DFT results

HfTiGe4 (C2/m), (110) surface, 11.8 Å film / LDA / vacuum work function: 4.5 eV
Hf2N4VZr(11-20) slab (R3m), slab thickness = 6.3 Å / PBEsol / vacuum work function: 3.3 eV
Nb4Ru(110) slab (C2/m), slab thickness = 12.7 Å / WC / vacuum work function: 3.7 eV
GeLa3S2(11-20) slab (P-3m1), slab thickness = 6.4 Å / r2SCAN+SOC / vacuum work function: 2.9 eV
GeSeTe (P2_1/m), nanosheet, 2L / rVV10 / vacuum work function: 4.8 eV
Ag5CaMg(100) slab (I-4m2), slab thickness = 3.5 Å / PBEsol (remark: doubtful) / vacuum work function: 4.3 eV
AsHfSbZr(11-20) slab (P-3m1), slab thickness = 9.7 Å / HSE06 / vacuum work function: 4.0 eV
YbAg2Si2 (I4/mmm), (100) surface, 6.2 Å film / HSE06 (remark: doubtful) / vacuum work function: 4.1 eV
IrZr(001) slab (Cmcm), slab thickness = 6.5 Å / HISS / vacuum work function: 4.3 eV
C2NiSc, (100)-cut slab, approximately 8 Å thick, with Co on the outermost Ni sites / r2SCAN / vacuum work function: 3.9 eV
CGaTi2 MAX phase(11-20) slab (P6_3/mmc), slab thickness = 7.6 Å / r2SCAN / vacuum work function: 3.1 eV
MgY5Sc4 (P4/mmm), (110) surface, 9.7 Å film / WC / vacuum work function: 2.3 eV